- amorphous Ga-Zn oxide (Ga:Zn = 1:5), Ga atom (bonded to 5 O at 1.85 to 2.21 Å), defect-free, quenched sample 6: HSE06 on r2SCAN geometries (remark: such values missed their lab check; a learned potential made the glass) ⁷¹Ga C_Q 15.7 MHz
- the reaction Ru(C2H5)Cp(CO)2* → Ru(CH3CH)Cp(CO)2* + H* on Ru(0001) precovered with 5.0 O per nm², 1.59 nm² cell: r2SCAN+rVV10//rev-vdW-DF2 (remark: the same calculation in rev-vdW-DF2 missed its lab check on clean surfaces' barriers) E_TS − E_IS, with the adsorbed reactant as initial state 0.50 eV
- rutile GeO2 [P42/mnm], Al on Ge's site next to Ga on Ge's site, charge 0, spin 1, about Cs symmetry, nucleus: Ge with 6 O at 1.83 to 1.95 Å, 1.95 Å from the atom with the most spin: PBEsol on HSE06 geometries (remark: not a gapped ground state in this method; the isotropic part lacks core polarization) isotropic component of the germanium-73 hyperfine tensor 4.81 MHz, b(⁷³Ge) (hyperfine tensor with A∥ = a + 2b) 0.11 MHz
- Si vacancy plus 3 H atoms near the interface of HfSiO4 on an Si(001) substrate, 3.1 Å below the upper HfSiO4/Si(001) interface (interface 1), in the Si: HISS (remark: one site in one model; the same calculation in HSE06 missed its lab check) +1/0 trap level above the silicon valence band edge 0.36 eV, 0/-1 trap level above the silicon valence band edge 1.27 eV
- amorphous InGaZnO4 generated with a cooling rate of 270 K/ps, In atom (neighbours O at 2.06, 2.06 and 2.11 Å; H at 2.32 Å; nearest metal Ga at 2.72 Å; 2.11 Å from the defect) with the most spin in its sphere at an O vacancy holding one H (charge 0; as H on metal; the missing O was bonded to 2 In and 1 Ga; nearest metals In at 2.0 Å, In at 2.1 Å, Ga at 2.2 Å, Ga at 3.4 Å and In at 3.5 Å): r2SCAN (remark: not checked against measurements; a learned potential made the glass; the structure isn't a minimum in HSE06; this method's Ga and In couplings were 30 to 70% too small in two measured radicals; the isotropic part lacks core polarization; this form is never the stable one in HSE06) isotropic ¹¹⁵In HFCC 2884 MHz, smallest-magnitude principal value of the ¹¹⁵In hyperfine tensor 2795 MHz, principal ¹¹⁵In hyperfine coupling constant of intermediate magnitude 2803 MHz, principal value of A(¹¹⁵In) with the largest magnitude 3053 MHz
- reaction Ni(CH2CHCH2)Cp(g) + 2 SiH3CH3(g) → NiSi2(s) + CpH(g) + 3/2 C2H2(g) + 7/2 H2(g) + 2 CH3(g): CCSD(T) with measured sublimation enthalpies and rev-vdW-DF2's formation energy of the solid ΔH_298K for the reaction 5.44 eV
- Ir(111) (clean surface), ordered monolayer of the amine C6H7N (R-NH2 → RNH2*, R = phenyl), surface density 5.24 molecules per nm², 2 in each cell: rev-vdW-DF2 (remark: this kind of calculation missed its lab check; such tilts were far too large; not every molecule is bonded to the surface) average tail tilt angle from the surface normal 57.5 °
- ordered Sc0.125Al0.875N [Cm], Ir_Sc center, ordered phase of the alloy, optimal growth conditions for incorporation, chemical potentials of 0 eV (Ir) and -3.33 eV (Sc) relative to their elemental references: r2SCAN with HSE06 band edges (remark: the host itself is unstable; the chemical potentials are unsure; the defect may not keep this charge in a larger cell; an unsure finite-size correction; not checked against measurements) defect formation energy ΔH_D,q (q = +4, E_F = E_V) -0.12 eV
- corundum (aluminium oxide), Tc_Al center, spin magnetic moments of 1 and 0 μB in charge states -1 and -2, respectively: HSE06 ε(1−/2−) − E_v 6.84 eV, E_c − ε(1−/2−) 1.27 eV
- tetragonal polymorph of HfO2 (P42/nmc) with 3.12% of its cation sites taken by Sc and 3.12% by V, no applied stress, one SQS realization with cell contents Hf30ScVO64: r2SCAN+rVV10 (remark: this method missed its lab check) E − E_Pca2_1 45.8 meV per formula unit
- pre-reactive complex for the protonolysis reaction Ga(CH3O)2F + CH3OH → Ga(CH3O)3 + HF in the gas phase, singlet state: ωB97M-V//ωB97X-D3(BJ) (remark: not checked against measurements) H(298 K) − ΣH(free reactants, 298 K) -88.8 kJ/mol
- cubic yttrium(III) oxide [Ia-3], H_i–O_i pair, charge 0, spin 1/2, about C1 symmetry, nucleus: Y with 7 O at 2.25 to 2.38 Å, 2.26 Å from the atom with the most spin: HSE06 (remark: this charge is never the stable one; the isotropic part lacks core polarization) A_iso(⁸⁹Y) 8.36 MHz, A_dip(⁸⁹Y) (A∥ = A_iso + 2A_dip) -0.49 MHz
- a-InZnO (In:Zn = 5:1), O atom (bonded to 4 In; 3.57 Å from the defect) at an O vacancy (charge 0; the missing O was bonded to 3 In and 1 Zn; nearest metals In at 2.1 Å, Zn at 2.1 Å, In at 2.1 Å, In at 2.4 Å and In at 3.8 Å): r2SCAN (remark: not checked against measurements; a learned potential made the glass; it may ionize in a larger cell; with the core hole its sign may differ) O 1s BE shift (initial state only) vs. mean O BE of the defect-free film 0.57 eV, O 1s BE shift (initial state only, same atom, defective minus pristine) 0.07 eV
- amorphous mixed oxide of indium, gallium and zinc in the atomic proportions 3:2:1, In atom (bonded to 6 O; 3.78 Å from the defect) at an O vacancy holding one H (charge -1; as H on metal; the missing O was bonded to 2 In, 1 Ga and 1 Zn; nearest metals Ga at 1.6 Å, In at 2.1 Å, In at 2.2 Å, Zn at 2.9 Å and Zn at 3.0 Å): r2SCAN (remark: such values missed their lab check, which had only other elements; a learned potential made the glass; it may ionize in a larger cell; metals trap two of the electrons, and in HSE06 such forms are almost never as stable as charge +1; the sign means little, as η is near 1) ¹¹⁵In quadrupole coupling C_Q (eQV_zz/h) 199 MHz, electric field gradient asymmetry parameter 0.95
- aniline adsorbed on β-Si3N4(0001) with 6.0 Si-H and 6.0 NH per nm², not dissociated, surface concentration 0.67E14 cm-2: r2SCAN+rVV10 (remark: not checked against measurements) energy of adsorption, negative when adsorption is favorable -0.63 eV
- amorphous HfO2 with 6.7 F per nm², surface Hf atom (bonded to 3 O and 3 F, and to O of the adsorbate; 2.7 Å below the adsorbate-free surface's top heavy atom) beside intact adsorbed H2O, coverage 0.84 per nm²: r2SCAN ΔSCF on r2SCAN+rVV10 geometries (remark: its lab check passed, but had no case like this; one small patch, and a learned potential made the glass; the surface is metastable, as it has a lower form; its calibration, in a metal, may not carry over; a bond of the surface opens; less sure for a transition metal in a compound) Hf 4f7/2 binding energy (referenced to the vacuum level of the adsorbate-free surface, calibrated to one measured line) 22.61 eV
- layered hexagonal (held flat) AlN with Be on 8.33% of the cation sites and Ge on 8.33% of the cation sites, stress-free, one quasi-random Al40Be4Ge4N48 cell: r2SCAN+rVV10 mean Bader net atomic charge on aluminum 2.53 e, mean Bader net atomic charge on beryllium 1.75 e, mean Bader net atomic charge on germanium 2.18 e, mean Bader net atomic charge on nitrogen -2.43 e
- water attack on cluster-modeled SiO2 (Si(OH)F2-OSiH3) with Si-O bond rupture in aqueous solution, no further explicit solvent waters, etchant at 1 M, associative alternative path, not the lowest located: r2SCAN-D4/SMD//B3LYP-D4 (remark: this method missed its lab check; the vibrations don't confirm a saddle) effective activation Gibbs energy at 25 °C (maximum rise above the lowest preceding minimum, reactants included) 113.5 kJ/mol
- germanium adatom on a free-standing trigonal-prismatic (2H) MoTe2 monolayer: rev-vdW-DF2 most stable charge state for E_F at midgap 0.00 e
- Ca/Ge co-doped rocksalt GaN with 12.5% Ca and 12.5% Ge on the cation sites, no applied stress, one SQS realization with cell contents Ga36Ca6Ge6N48: r2SCAN+rVV10 (remark: this method missed its lab check) energy relative to the wurtzite phase 644.9 meV per formula unit
- Si_Se in free-standing monolayer 1T-ZrSe2: HSE06 (remark: a further charge may be stable; a charge is only barely stable) most stable charge state for E_F at midgap 2 e, most positive stable charge state 2 e, minimum stable defect charge q_min -2 e
- N-vacancy–2H complex near the interface of a Si3N4 overlayer on the polar Al0.25Ga0.75N faces, d = 1.2 Å into a-Si3N4 from the metal-polar (0001) Al0.25Ga0.75N interface (#1): HISS (remark: one site in one model; the defect moves or rebonds away from this site; the same calculation in HSE06 missed its lab check) ε(+3/+1) − E_VBM, Al0.25Ga0.75N 1.86 eV
- tetragonal lead titanium oxide, Li_Ti center: DD-RSH-CAM (remark: a charge may not be stable) ε(1−/2−) − E_v 0.55 eV, E_c − ε(1−/2−) 3.31 eV, ε(2−/3−) − E_v 0.76 eV, E_c − ε(2−/3−) 3.10 eV
- elementary step CH3OH* → CH2OH* + H* on F-covered Rh(111) with 11.9 preadsorbed F atoms per nm², 1.01 nm² of surface per periodic cell: harmonic transition-state theory on RPBE//rev-vdW-DF2 (remark: the barrier may be too high, as the path starts above the reactants' lowest state; any barrier to entering the layer is left out; only an estimate, as no saddle converged) log10 of the reactive uptake coefficient at 300 °C, excluding site blocking by the layer -17.4
- O-covered cubic TaN(100) at a coverage of 15.6 O atoms/nm², starting from the clean surface, reaction 1/2 O2(g) → O(surface), simulation cell with a 0.77 nm² cross-section parallel to the surface: rev-vdW-DF2//r2SCAN+rVV10 (remark: not checked against measurements; a rebuilt layer, which a real surface needn't reach; r2SCAN+rVV10's magnetism here may be an artefact; the slab may be too thin; the starting surface has a lower form) mean reaction energy between zero coverage and this coverage -4.06 eV, mean differential reaction energy over the coverage step from 10.4 per nm² to this coverage -3.76 eV
- freestanding (211)-oriented antipolar Pbca Hf0.5Zr0.5O2 thin film with a thickness of 5 cation layers, hkl in the 10.0 × 5.2 × 5.1 Å setting, alternating-plane Hf/Zr ordering, in-plane lattice free to relax, areas as cut from the crystal, unpassivated: PBEsol on r2SCAN+rVV10 geometries (remark: not checked against measurements) surface formation energy (mean of both faces) 1.2 J m-2, relative energy ΔE referenced to monoclinic P21/c bulk 375.9 meV per cation, bulk energy difference ΔE, parent phase minus monoclinic (P21/c) phase 40.9 meV per cation, absolute vacuum-level difference between the two surfaces 0.05 eV
- GaSb (F-43m) with Ge on 1.56% of the Sb sites (2.7×10²⁰ cm⁻³), periodic array of neutral dopants, at the undoped r2SCAN+rVV10 lattice, no spin-orbit coupling: LAK on r2SCAN geometries (remark: not checked against measurements) L-valley offset from the conduction band edge in the undoped material 0.129 eV, L-valley energy relative to the conduction band edge (doped minus undoped) 0.006 eV, conduction valley offset ΔE_Δ from the band edge at k/k_X = 0.81 in the undoped crystal 0.464 eV, energy shift upon doping of the conduction valley at 0.81 of the Γ–X distance, measured from the band edge 0.010 eV
- otherwise hydrogen-terminated diamond(110), reaction BH3(g) → BH2* + H* (dissociative adsorption) at two bonded surface atoms (bare C and bare C), cell cross-section 1.07 nm² parallel to the surface: RPBE//r2SCAN+rVV10 (remark: r2SCAN+rVV10 missed its lab check on barriers) forward reaction barrier from the adsorbed state 0.15 eV, energy of the transition state above the separated reactants -0.83 eV, activation energy of the reverse reaction 1.52 eV
- ordered AlSb0.75As0.25 [P-43m], F_As center, atomically ordered alloy: DD-RSH-CAM (remark: a further charge may be stable) highest stable charge state 2 e
- a-GaZnO (Ga:Zn = 1:1), H atom (neighbours Ga at 1.63 Å (which has 3 O), Zn at 1.97 Å (3 O); nearest O at 2.82 and 2.82 Å) at an O vacancy holding two H (charge 0; as two H on metals; the missing O was bonded to 2 Ga and 1 Zn; nearest metals Ga at 1.8 Å, Zn at 2.0 Å, Zn at 3.0 Å, Zn at 3.1 Å and Ga at 3.2 Å): r2SCAN (remark: such values missed their lab check, which had only other elements; a learned potential made the glass; includes a lasting rearrangement of the glass) ²H QCC (C_Q) 0.068 MHz, electric field gradient asymmetry parameter 0.15
- interstitial Cd in amorphous Si3N4, in the 0 charge state, mean over the most stable site of each cell: PBEsol on r2SCAN geometries (remark: not checked against measurements; a learned potential made the glass; the guest binds to a flaw of the glass in some cells) solution energy relative to bulk Cd 1.18 eV, insertion energy relative to an isolated Cd atom -0.02 eV
- Pca2₁ Hf0.5Zr0.5O2 with Sc on 9.38% and V on 9.38% of the cation sites, zero stress, one Hf13Zr13Sc3V3O64 SQS supercell, best unconstrained minimum-energy path found for switching 32 f.u.: PBEsol (remark: not checked against measurements) energy barrier for polarization reversal 15.4 meV per formula unit